Formula; Space group; System; Theory; Remark; Result; measured
Sc4TaRu5; P4/mmm; -; r2SCAN+rVV10; -; formation energy -0.61 eV per atom; -
A15 Mo3Sn; -; -; PBEsol; -; bulk modulus 236 GPa; -
PdTe2; P-3m1; -; optB86b-vdW; -; "barrier to sliding 16.65 meV/Å²; barrier to sliding, at the harder gap if there are two 16.65 meV/Å²"; -
Mg16TiSn7Ge8P32; I-4; (121) surface; r2SCAN; may be polar; surface energy 0.91 J/m²; -
Ca3BiO; Pm-3m; no spin; r2SCAN+rVV10; -; volume 22.4 Å³ per atom; -
Cu2GeTe3; Imm2; -; r2SCAN; -; "density 6.02 g/cm³; energy above competing phases 12 meV/atom; cohesive energy 3.20 eV/atom; states at Fermi level 0.16 per eV per atom"; Cu2GeTe3 (phase not stated): density = 5.92 g/cm³
Sr3NiRhO6; R-3c; -; r2SCAN; -; volume 13.3 Å³ per atom; -
Bi4ZnO9; P2/c; -; r2SCAN; -; magnetic moment 0.00 μB per atom; -
SrCaHf7O16; R3; -; r2SCAN; -; volume 12.4 Å³ per atom; -
Lu2Co3Al (21-31); R-3m; -; r2SCAN; -; work function 3.47 eV; -
TaW7 (312); P4/mmm; -; r2SCAN; -; surface energy 3.71 J/m²; -
C2SO4F4; P2_1/c; -; r2SCAN+rVV10; -; "hole self-trapping energy 0.878 eV; depth of the self-trapped hole's level 1.85 eV"; -
CuCd2InS4; Pmn21; -; r2SCAN; -; "density 4.75 g/cm³; energy above competing phases 9 meV/atom; cohesive energy 3.25 eV/atom"; -
BaGdO2; R-3m; interstitial Ar atom (Ar_{i}); r2SCAN; with one O atom pushed out of its site; volume that one added Ar atom takes up 38.5 Å³; -
MgZrMo3O12; Pna2_1; -; HSE06; -; formation energy -2.39 eV per atom; -
Ca3AsN (100); Pm-3m; -; r2SCAN; may be polar; surface energy 1.05 J/m²; -